Simulation summary

| Crystal | Space group | Method | Remark | Result |
|---|---|---|---|---|
| AuAg | Pm-3m | WC | doubtful | mean Fermi velocity 11.33 10⁵ m/s |
| SnGe12Pb3 | Pm | DFT (LDA) | - | formation energy 0.1 eV per atom |
| Ca5B3O9F | Cm | DFT-r2SCAN | - | onset of strong absorption (10 per μm) 6.848 eV; reflectance at 589 nm 6.661 %; refractive index at 589 nm 1.696; extinction coefficient at 589 nm 0.000; refractive index at 193 nm 2.070; extinction coefficient at 193 nm 0.092 |
| CoAlCu10 | P-62m | DFT-PBEsol | - | reflectance at 589 nm 71.30 %; extinction coefficient at 589 nm 4.143; refractive index at 193 nm 1.119; extinction coefficient at 193 nm 1.741 |